Q: What does ωB97X-D3(BJ) give for the gas-phase silylation MoO2I2 + SiHCl3 → MoO2(SiCl3)I + HI?
A: The H-I distance (new bond in the second product) is 1.61 Å and the H-I Mayer bond order (new bond in the second product) is 0.99.